WTiS2Se2 [P-6m2, #187] by PBE+D3(BJ) => density of states within about 0.2 eV of the Fermi level 0.210 states/eV per atom
ScS [Fm-3m, #225], lattice fixed to that of LaS by r2SCAN => density of states within about 0.2 eV of the Fermi level 0.952 states/eV per atom, mean Fermi velocity 4.465 10⁵ m/s, shear modulus (Hill average) 11.51 GPa, Young's modulus (Hill average) 24.55 GPa, elastic constant C11 14.49 GPa, elastic constant C12 6.93 GPa
B33 CuZr, +3% uniaxial strain parallel to [001] by vdW-DF-cx => density of states within about 0.2 eV of the Fermi level 0.998 states/eV per atom, mean Fermi velocity 2.288 10⁵ m/s
HfZrTiN3 [P3m1, #156], uniaxially strained by +1% along [0001], zero transverse strain by LAK => density of states within about 0.2 eV of the Fermi level 0.350 states/eV per atom
La3Al [P6_3/mmc, #194], lattice fixed to that of Ce3Al by PBE => density of states within about 0.2 eV of the Fermi level 1.120 states/eV per atom
TaReMo2P4 [Pmm2, #25], (001)-plane biaxial strain: +2% by PBEsol => density of states within about 0.2 eV of the Fermi level 0.435 states/eV per atom
Ag3Sb [Pmmn], +2% biaxial strain in the (010) plane by PBE => density of states within about 0.2 eV of the Fermi level 0.248 states/eV per atom, energy relative to the unstrained cell 4.613 meV/atom, mean in-plane stress, positive in tension 1.880 GPa
Ta2Se5 [Cmmm, #65] by MS2 => density of states within about 0.2 eV of the Fermi level 0.586 states/eV per atom